[r²SCAN] monoclinic ZrO2 (P2_1/c, no. 14), pair made of a titanium atom occupying a zirconium lattice site and a silicon atom occupying a zirconium lattice site (Ti_{Zr}–Si_{Zr}), net charge 0 e: Bader charge on a single Zr atom at 4.3 Å from the defect centre = 2.66 e, Bader charge on a single O atom at 4.4 Å from the defect centre = -1.29 e